| formula | space group | system | theory | remark | result |
|---|---|---|---|---|---|
| amorphous indium gallium zinc oxide with an atomic ratio of In:Ga:Zn = 4:1:1 | - | In atom (bonded to 5 O; 3.57 Å from the defect) at interstitial H (charge -1; as H on metal; nearest metals In at 1.8 Å, In at 2.0 Å, In at 2.4 Å, In at 3.2 Å and In at 3.6 Å) | HSE06 on r²SCAN geometries | such values missed their lab check, which had only other elements; a learned potential made the glass; the structure isn't a minimum in HSE06; usually not the lowest form at this charge; includes a lasting rearrangement of the glass | ¹¹⁵In quadrupolar coupling constant C_Q 210 MHz |
| polar orthorhombic (Pca21) Hf₀.₅Zr₀.₅O₂ with Al on 3.12% of the cation sites and F on 1.56% of the anion sites | - | fully relaxed, one Zr₁₆Hf₁₅AlO₆₃F SQS, uniform shift-across (SA) switching path through Pbcm, O passing through the cation planes | DFT-LDA | not checked against measurements | energy barrier to polarisation reversal, ΔEb 139.2 meV per formula unit; E_reversed − E_initial (dopants fixed in place) 0.9 meV per formula unit; half of the polarisation reversal 2P_s along the c-axis 68.5 μC/cm² |
| bare Pt(111) surface | - | one impact of a neutral 6.8 eV Xe atom, polar angle of incidence 45°, impact parameters of 1.61 Å and 1.20 Å with respect to two first-layer Pt atoms, surface temperature 0 K | r²SCAN molecular dynamics | one trajectory, not a mean | kinetic energy of the remaining atoms at the end of the simulation (439 fs) 0.68 eV; ΔE_pot(t_end = 439 fs) 1.11 eV; dissipated energy E_diss from damping that mimics the surrounding solid (end of run, 439 fs) 0.78 eV |
| reaction Ti(C2H4)CpCl2* → TiCpCl2* + C2H4* on Al-terminated Al3Ti(110) | - | - | harmonic transition-state theory on rev-vdW-DF2 | this method missed its lab check on barriers | log10(kf/s⁻¹) at 200 °C 7.4; log10(kf/s⁻¹) at 300 °C 8.7; log10(kf/s⁻¹) at 400 °C 9.5; log10 of the reverse rate coefficient in s⁻¹ per surface site at 300 °C, for unit coverages of the reacting species 4.0 |
| a-InGaZnO₄ | - | In atom (neighbours O at 2.09, 2.13, 2.17 and 2.20 Å; nearest metal In at 3.14 Å; 2.19 Å from the defect) with the most spin in its sphere at an O vacancy (charge +1; the missing O was bonded to 2 In, 1 Ga and 1 Zn; nearest metals In at 2.1 Å, In at 2.2 Å, Ga at 2.4 Å, Zn at 2.5 Å and In at 3.2 Å) | HSE06 on r²SCAN geometries | not checked against measurements; a learned potential made the glass; this method's Ga and In couplings were 30 to 70% too small in two measured radicals; the isotropic part lacks core polarization; this form is never the stable one in HSE06 | Fermi contact term for ¹¹⁵In 2667 MHz; ¹¹⁵In A-tensor principal value (smallest by absolute value) 2604 MHz; intermediate-magnitude principal value of the ¹¹⁵In hyperfine tensor 2609 MHz; strongest principal hyperfine coupling to the indium-115 nucleus 2788 MHz |
| Ru | P6₃/mmc | under (0001)[11̄00] shear, all other stress components relaxed | RPBE | not checked against measurements | engineering shear strain at peak shear stress 12.2 % |
| (101)[010] symmetric tilt grain boundary in θ-CuAl2 | - | - | RPBE | not checked against measurements; a lower structure may exist; sensitive to the k-points | γGB 0.214 J/m² |
| reaction [Ge(OH)₄] + Cl⁻ + H⁺ ⇌ [GeCl(OH)₃] + H₂O in aqueous solution | - | - | r²SCAN-D4/SMD//B3LYP-D4 with 12 explicit outer waters | not checked against measurements, and ωB97M-V/SMD's mean absolute error on binding constants is 1.8 log units | log K value for the reaction at 25 °C -4.1 |